AlTi2O5 (No. 36), (110)-oriented surface
functional: r²SCAN
surface energy: 0.92 J/m²

BaAg2SnS4 (No. 23)
functional: DD-RSH-CAM with spin-orbit coupling
calculated excess of the least direct gap over the band gap by DD-RSH-CAM: 0.64 eV

molybdenum borocarbide (Mo2BC) (No. 63)
functional: r²SCAN
volume: 10.4 Å³ per atom

Th5BS4 (I4/m)
functional: r²SCAN
root-mean-square Fermi velocity: 5.59 10⁵ m/s
plasma frequency along a: 3.64 eV
plasma frequency along b: 3.64 eV
plasma frequency along c: 5.01 eV